DFT results

Compound  Symmetry  Method  Remark  Result
Ga3Pd2  P-3m1, No. 164  SG4  without LO-TO splitting  highest-frequency Γ mode without LO–TO splitting 225 cm^-1
AlNi4Y  Cmmm, No. 65  LDA  -  volume 13.2 Å³ per atom